DFT results

crystal & symmetry & functional & modulus of rigidity (G) [GPa] & elastic modulus [GPa] \\
\hline
cubic Pb4Au3CoY4 & P-43m & GGA-PBEsol & 36 & 93 \\
Chevrel-phase Mo3Te4 & - & r2SCAN+rVV10 & 16 & 42 \\
monoclinic Nd18K2Te21 & C2/m & r2SCAN+rVV10 & 18 & 48 \\
orthorhombic Al4PdRu3 & Pmmm & r²SCAN & 118 & 298 \\
orthorhombic Ti2MnO6 & Pnnm & r²SCAN & 123 & 313 \\
monoclinic GaScTl2Se4 & P2/m & r²SCAN & 18 & 47 \\
tetragonal Bi2SnIn4Te & P4mm & r2SCAN+rVV10 & 9 & 25 \\
NaLiSn2N2 & Pm & r2SCAN+rVV10 & 32 & 81 \\
orthorhombic InSe & Pnnm & r²SCAN & 18 & 43 \\
trigonal PtRe3Ti5 & P3m1 & DFT-LDA & 106 & 277 \\
monoclinic Au2TeO6 & P21/c & r2SCAN+D4 & 56 & 145 \\
Zr2Ti6N7 & Fm-3m & r²SCAN & 149 & 370 \\
hexagonal GaTi3CsSb4 & P6/mmm & r2SCAN+rVV10 & 18 & 46 \\
trigonal Ag2Ca4NaTe6 & P-3m1 & r²SCAN & 14 & 38 \\
monoclinic Sr4Ta4O15 & Cm & r2SCAN+rVV10 & 76 & 188 \\
monoclinic Ni3Mg10O16 & C2/m & r2SCAN+U & 104 & 253 \\